First-principles data

Calculations on Ti$_{9}$C$_{7}$ in P-31m, trigonal (partner: Ru(0001)) with r2SCAN+rVV10 yield an adhesion energy per unit area on Ru(0001) calculated with r2SCAN+rVV10 of 5.66 J m⁻² and a wetting ratio with the ruthenium (0001) surface calculated using r2SCAN with the rVV10 van der Waals correction of 0.88.